optB88-vdW//r2SCAN+rVV10 predicts that 1,2,4-triazole adsorbed on methylated a-SiO2 (SiOCH model) with 2.8 Si-CH3 and 1.4 OH per nm² (A = 1.45 nm² per cell) (remark: not checked against measurements; one patch of a glass that a learned potential made; the slab may have a lower form) has a ΔE_ads for the molecularly adsorbed state (negative = stable) of -1.11 eV.